Simulation summary

With DFT-HSE06, we obtain for the (100) surface of LiEuO2 [Pnma] (5.6 Å film) (remark: doubtful) an EA of 2.3 eV. Calculations on a neutral Se vacancy (site 1 of 5) in a sheet of TiSn4S5Se5 (30-atom cell) with DFT-HSE06 yield an EA of 5.0 eV.